H at the Σ5 (210)[001] symmetric tilt boundary in body-centred cubic Mo, interstitial solute, areal density 1.13 nm⁻²
functional: LAK + Landauer transport
remark: the same calculation in r2SCAN missed its lab check on pure metals' clean boundaries; may not be converged
solute-induced increase in specific grain boundary resistance: 0.016 fΩ m²
resistance–area product (RA): 1.01 fΩ m²
mean electron reflectivity: 54.0 %
G/A (Landauer): 0.5362 ×10¹⁵ S/m²

amorphous SiO2 surface with an OH density of 4.1 nm⁻², reaction O-H* + HfCpCl3 → O-Hf(C5H5)Cl2* + HCl (HfCpCl3 = trichloro(cyclopentadienyl)hafnium) at a full inhibitor layer of acetic acid (bound by AcOH + OH* → C2H3O2* + H2O; 3.4 per nm²), less one molecule per cell,, 1.45 nm² supercell
functional: r²SCAN+rVV10
remark: not checked against measurements; one patch of a glass that a learned potential made; the slab has a lower form
energy of the transition state with respect to the separated reactants: -0.26 eV
activation barrier from the adsorbed state: 0.68 eV
shift of the transition-state energy by the inhibitor, inhibited less uninhibited surface, each at its best site: 0.16 eV
energy change of reaction from isolated reactants to adsorbed products: -0.47 eV
ΔE, separated reactants → separated products: -0.12 eV